formula	symmetry	functional	remark	maximum polar-mode LO frequency ωLO [cm-1]
RbAs	P212121, No. 19	r2SCAN and r2SCAN+rVV10	-	211
Ge2V2O7	C2/c, No. 15	r2SCAN+U and HSE06	-	956
NH4BeF3	P21/c, No. 14	r2SCAN and r2SCAN+rVV10	has imaginary modes	3519
Zn2Sn2As3P	C2, No. 5	r2SCAN and r2SCAN+rVV10	-	336